Calculated properties

- Ga₃Al₄Sb₇ (space group No. 119): DFT (r2SCAN) theoretical density 4.749 g/cm3, mean NN distance 2.665 Å, a-axis lattice constant 4.360 Å, unit-cell edge length c 43.03 Å, average distance from the Sb site to its 4 nearest neighbors 2.667 Å
- CaS3 (space group Aea2): MACE-MPA-0 (machine-learned potential) (remark: doubtful: it relaxed to a cell whose proportions differ from the given one's by over 8%) volume 23.4 Å³ per atom
- Li4AgCl5 (space group R3m), -2% uniaxial strain along [1-100]: r2SCAN+D4 strain energy E_s 0.508 meV atom⁻¹, tension-positive uniaxial stress -0.368 GPa
- MgInAlSe₄ (space group No. 82): HSE06+BSE n(589 nm) with excitonic effects 2.721
- Ta2NbMoP4 (space group Pmm2): MACE-MPA-0 (machine-learned potential) volume 15.0 Å³ per atom
- TaAgCu₂ (space group No. 225): DFT (PBEsol) volume 14.0 Å³ per atom
- Cu4Ni2Sn3Sb3 (space group R32), +2% biaxial strain in the (11-20) plane: hybrid DFT (HSE06) calculated energy gap 0.00 eV
- Co₂SiGe₂ (space group No. 164): hybrid DFT (HSE06) formation energy per atom 0.02 eV atom⁻¹